Within DFT (r2SCAN), In$_{2}$HfO$_{5}$ (P1, #1) is found to have a ρ of 8.13 g/cm³, a ΔE vs. competing phases of 73 meV atom⁻¹ and a cohesive energy of 5.68 eV atom⁻¹.